Crystal & Space group & Method & Re(ε) at 633 nm & Im(ε) at 633 nm \\
\hline
TiRhPtSn & I-4m2 & r2SCAN & 14 & 20 \\